* MgSnBr6 in R-3: GW (G0W0@HSE06) calculated E_gap 3.20 eV
* tetragonal Zn4AuCu3 in P4/mmm, #123: HISS+SOC calculated E_gap 0.00 eV
* Mg2ZnO3 in Immm, at 8 GPa: HSE06 hybrid DFT calculated E_gap 5.04 eV
* monoclinic Ag2B2SeTe3 in C2, #5, under biaxial strain of +1.5% in the (001) plane: r²SCAN0 calculated E_gap 2.66 eV
* rhombohedral Zn2CdS2Se in R3m, #160: BEEF-vdW calculated E_gap 0.65 eV
* SnFBr in C2/m: DD-PBE0 calculated E_gap 3.37 eV
* tetragonal ZnCdMg2Se4 in P-4m2, #115, under biaxial strain of +1% in the (110) plane: HSE06 hybrid DFT calculated E_gap 2.60 eV
* tetragonal Rb2TeO4 in I4/mmm, #139: TASK calculated E_gap 2.26 eV